First-principles data

* Pd₆Pt₃AlLi₂ (No. 12): DFT-r2SCAN ΔH_f -0.43 eV atom⁻¹
* SiAsS (P-1): MACE-MPA-0+D3(BJ) (machine-learned potential) ΔH_f -0.30 eV atom⁻¹